First-principles data

amorphous indium gallium zinc oxide with an atomic ratio of In:Ga:Zn = 4:1:1, In atom (bonded to 5 O; 2.60 Å from the defect) at two interstitial H from a split H2 (charge 0; as one H on metal and a hydroxyl; the metals nearest to either H are In at 1.8 Å, In at 2.6 Å, In at 2.6 Å, In at 2.6 Å and In at 2.7 Å)
functional: r2SCAN
remark: such values missed their lab check, which had only other elements; a learned potential made the glass
QCC C_Q for In-115: 238 MHz
asymmetry parameter η of the electric field gradient tensor: 0.43

4H-SiC, vacancy–P complex (V(Si)–P(Si)), Si h site and Si k site, spin polarization 2 μB at q=+1, 3 μB at q=0, metastable atomic arrangement at q=+1
functional: r2SCAN
remark: the same atoms are lower as another defect; may be a broken-symmetry spin state; the spin is unsure; such values missed their lab check
luminescence band width at 0 K for capture of an electron by the defect with charge +1: 0.32 eV

α-cristobalite SiO2(101) with 4.9 single silanols per nm², band of the umbrella of CH3 bonded to Si (3 modes per cell) at the reacting site before the step O-SiMe3* + WF6 → O-WF5* + SiMe3F (earlier: SiMe3(NMe2) binds at O-H and loses NMe2 as HNMe2), 1.6 nm² cell
functional: r²SCAN+rVV10
remark: such values missed their lab check in r2SCAN+rVV10
intensity-weighted band center in the harmonic approximation: 1272 cm-1
harmonic wavenumber with deuterium substituted for hydrogen: 1013 cm-1

hafnon (HfSiO4), Y–Al complex (Y(Hf)–Al(Si)), charge -1, spin 1/2, about Cs symmetry, nucleus: Al with 4 O at 1.70 to 1.79 Å, part of the defect, 1.79 Å from the atom with the most spin
functional: HSE06
remark: the isotropic part lacks core polarization
aluminum-27 A-tensor principal value closest to zero: -20.1 MHz
intermediate-magnitude principal value of the ²⁷Al hyperfine tensor: -24.2 MHz
largest-magnitude principal component of A(²⁷Al): -25.0 MHz

IrSi (Pnma, #62), P at a vacancy trap on the Si sublattice, P coordinated by 6 Ir and 2 Si
functional: r²SCAN+rVV10 on rescaled r²SCAN geometries
remark: not checked against measurements; the lowest interstitial has a host atom off its site, which may take a high barrier to reach; in the undisturbed crystal it would dissolve less, bind to vacancies more strongly and perhaps move faster
E_b of interstitial P to the vacancy (no ZPE, E_b > 0 for attraction): 5.33 eV
energy released when the vacancy captures an interstitial P atom (positive if exothermic, with r²SCAN zero-point correction): 5.33 eV

GaN (P63mc), Cr on Ga's site at the threading edge (a-type) dislocation, Burgers vector 1/3⟨11-20⟩, line along [0001], glide plane (1-100), core structure: 8 ring, one defect per 10.4 Å of line
functional: dielectric-dependent r²SCAN hybrid on r²SCAN geometries
remark: the same calculation in r2SCAN missed its lab check in Si; the clean core has a lower form, which was corrected for
E_b to the dislocation (E_b > 0 attractive), E_F at midgap, q_core = 0, q_bulk = +1: 1.02 eV

B-Nb2O5 (C2/c, #15), Nb-site Ni (Ni(Nb))
functional: G0W0@r²SCAN + r²SCAN relaxation energies
remark: less sure for a partly filled d or f shell; a charge may not be stable; the host's gap is unsure; not converged with the cell's size; not checked against measurements
transition level ε(+/0) measured from the VBM: 1.33 eV
acceptor ionization energy (0/-): 1.11 eV
transition level ε(-/2-) measured from the VBM: 1.75 eV

HfO2 (Pca21), interstitial H next to interstitial H, charge -2, C1 symmetry, local vibrational mode: the 6th highest of 6, shared by the defect's H and H
functional: r2SCAN
mode frequency (harmonic): 908 cm-1